Simulation summary

Within PBEsol, MnCoPtNi [Pmmm] (+1.5% biaxial strain in the (001) plane, other dimensions held) is found to have a minimum optical phonon frequency ω_min at the Γ point (imaginary modes negative) of 148.9 cm-1. LiCuInAlTe4 [#82] (+3% uniaxial strain along [110]) was studied in r2SCAN, where its minimum optical phonon frequency ω_min at the Γ point (imaginary modes negative) equals 51.61 cm-1, its relative permittivity ε_r (electronic contribution, averaged over directions) equals 7.720 and its long-wavelength index of refraction (isotropic average) equals 2.778. Within vdW-DF-cx, Sr2Zn3 [#164] is found to have a minimum optical phonon frequency ω_min at the Γ point (imaginary modes negative) of 60.27 cm-1. CsKNa2Te2 [#99] (+2.4% biaxial strain in the (110) plane, other dimensions held) was studied in PBEsol, where its minimum optical phonon frequency ω_min at the Γ point (imaginary modes negative) equals 45.35 cm-1. Within LDA, HfAu4 [I4/m] (+1% uniaxial strain along [001]) is found to have a minimum optical phonon frequency ω_min at the Γ point (imaginary modes negative) of 92.55 cm-1. Within r2SCAN, Fe3S4 [#227] (at 5 GPa) (remark: doubtful: the run may have ended in a false, metastable or unconverged electronic or spin state) is found to have a minimum optical phonon frequency ω_min at the Γ point (imaginary modes negative) of -352.3 cm-1. Within PET-OMat-S (machine-learned potential), SrAgSi [#194] (on the lattice of SrCuSi) is found to have a minimum optical phonon frequency ω_min at the Γ point (imaginary modes negative) of 72.03 cm-1. ScTa2Al4 [I4/mmm] was studied in HSE06, where its minimum optical phonon frequency ω_min at the Γ point (imaginary modes negative) equals 135.4 cm-1. HgZn3S2Te2 [#156] was studied in MACE-MPA-0 (machine-learned potential), where its minimum optical phonon frequency ω_min at the Γ point (imaginary modes negative) equals 20.08 cm-1. Within PET-OMat-S (machine-learned potential), In3AlN3Sb [#156] is found to have a minimum optical phonon frequency ω_min at the Γ point (imaginary modes negative) of 43.59 cm-1. Within PET-OMat-S (machine-learned potential), Sc5Co4Ni [#123] is found to have a minimum optical phonon frequency ω_min at the Γ point (imaginary modes negative) of 63.65 cm-1. Sn2AsI [#166] was studied in PBEsol, where its minimum optical phonon frequency ω_min at the Γ point (imaginary modes negative) equals 57.26 cm-1. MgSn2Sb2 [Cmc21] was studied in PBEsol, where its minimum optical phonon frequency ω_min at the Γ point (imaginary modes negative) equals 32.34 cm-1. PdIn2 [#166] (on the lattice of AgIn2) was studied in PET-MAD-S 1.6 (machine-learned potential) (remark: doubtful: it relaxed to a cell whose proportions differ from the given one's by over 8%), where its minimum optical phonon frequency ω_min at the Γ point (imaginary modes negative) equals 55.99 cm-1. CsK3Cl4 [Cmmm] (+1.5% biaxial strain in the (010) plane) was studied in r2SCAN, where its minimum optical phonon frequency ω_min at the Γ point (imaginary modes negative) equals 44.55 cm-1. Sc3HfZr2Ni6 [#12] (+2% biaxial strain in the (001) plane) was studied in PBEsol, where its minimum optical phonon frequency ω_min at the Γ point (imaginary modes negative) equals -26.87 cm-1. Within r2SCAN, YCd2BiO6 [#146] is found to have a minimum optical phonon frequency ω_min at the Γ point (imaginary modes negative) of 92.84 cm-1. MgAu2SnSSe3 [#8] was studied in PBEsol, where its minimum optical phonon frequency ω_min at the Γ point (imaginary modes negative) equals -33.54 cm-1. Co4Ni4AsP3 [I4mm] (at 2.5 GPa) was studied in PBEsol, where its minimum optical phonon frequency ω_min at the Γ point (imaginary modes negative) equals 55.70 cm-1. Zr4Cu3In [#123] was studied in PBEsol, where its minimum optical phonon frequency ω_min at the Γ point (imaginary modes negative) equals 79.35 cm-1. SrInClBr2 [#11] (-2.4% biaxial strain in the (001) plane) was studied in r2SCAN, where its minimum optical phonon frequency ω_min at the Γ point (imaginary modes negative) equals 28.42 cm-1, its relative permittivity ε_r (electronic contribution, averaged over directions) equals 3.626 and its long-wavelength index of refraction (isotropic average) equals 1.904. WAu5 [#65] was studied in EAM (force field) (remark: doubtful: it relaxed to a cell whose proportions differ from the given one's by over 8%), where its minimum optical phonon frequency ω_min at the Γ point (imaginary modes negative) equals 67.62 cm-1. Within r2SCAN+D3(BJ)-ATM, Sr5MgO6 [#12] (+1% biaxial strain in the (100) plane) is found to have a minimum optical phonon frequency ω_min at the Γ point (imaginary modes negative) of -95.64 cm-1, a relative permittivity ε_r (electronic contribution, averaged over directions) of 3.532 and a long-wavelength index of refraction (isotropic average) of 1.879. Within PBEsol, Cu2ZnHfS4 [#121] (+1.6% biaxial strain in the (001) plane) is found to have a minimum optical phonon frequency ω_min at the Γ point (imaginary modes negative) of 60.68 cm-1.